Calculated properties

[LDA] ordered Cs0.25Rb0.75BrF [Amm2, orthorhombic] (remark: doubtful: it includes the strain energy of another functional's geometry): formation energy referenced to the I4/mmm phases of RbBrF and CsBrF = 6.777 meV/atom